Calculated properties

crystal & system & functional & remark & gain in QTAIM electron population of the adsorbate due to the core hole (exaggerates the charge transfer) \\
\hline
hydroxylated α-Al2O3(0001), with 15.3 bridging OH per nm² & O atom (in C3H8AlO2; bonded to H and Al) of the adsorbed product of the step O-AlMe(OiPr)* + H2O → O-Al(OH)(OiPr)* + CH4 (earlier: AlMe2(OiPr) monomer binds at O-H and loses Me as CH4), coverage 0.73 per nm² & r2SCAN on r2SCAN+rVV10 geometries & the product may have lower forms & 0.13 \\